Computed values

Bi2Ge3O9 (P63/m), C substituting for Ge, 1 in 6
functional: r²SCAN
substitution energy E_sub: 2.6 eV

ordered Ga0.75Al0.25P0.75Sb0.25 (P3m1), Ni_Ga (site 2 of 6), 1/18 substitution
functional: r2SCAN+rVV10
substitution energy E_sub: 0.1 eV

Ba2PdAg3Sb4 (P-4m2), Cu substituting for Ag (4-fold site), 1 in 12
functional: PBEsol
substitution energy E_sub: 0.1 eV

Al7PAs6 (Cm), Ge_As (site 6 of 6), 1/18 substitution
functional: r2SCAN+SOC
substitution energy E_sub: 2.3 eV

CsPO2H2 (Pnma), Si substituting for P, 1 in 8
functional: r²SCAN
substitution energy E_sub: 2.3 eV

YSc2GaN4 (Pm), Mg substituting for Sc (site 2 of 2), 1 in 8
functional: r2SCAN+rVV10
substitution energy E_sub: 3.8 eV

Ba2IrO4 (I4/mmm), Lu substituting for Ba, 1 in 10
functional: MS-PBEl
remark: doubtful: it includes the strain energy of another functional's geometry
substitution energy E_sub: -0.9 eV

Sr3Au9Ag2 (C2/m), Zn substituting for Au (8-fold site), 1 in 18
functional: PBEsol
substitution energy E_sub: -0.1 eV